Within r²SCAN+U, NiV2O4(SeO3)2 in P-1 is found to have a bulk modulus of 70 GPa.

Within r2SCAN, the (11-22) surface of NaNiIO6 in P312 (no spin) is found to have an ionization energy of 5.84 eV.